Computed values

r2SCAN gives tetragonal Ti2CrB2 (P4/mbm, #127) a partial DOS of Ti 3d states at E_F per eV and Ti atom of 0.45, a partial DOS of Cr 3d states at E_F per eV and Cr atom of 0.93 and a partial DOS of B 2p states at E_F per eV and B atom of 0.067.
r2SCAN gives Mg5Ag2In (I4/mcm) a partial DOS of Ag 4d states at E_F per eV and Ag atom of 0.020, a partial DOS of In 5s states at E_F per eV and In atom of 0.064 and a partial DOS of In 5p states at E_F per eV and In atom of 0.41.